Q: What does r²SCAN give for BiScS3 (Pnma)?
A: The magnetization M is 0.0 μB per atom.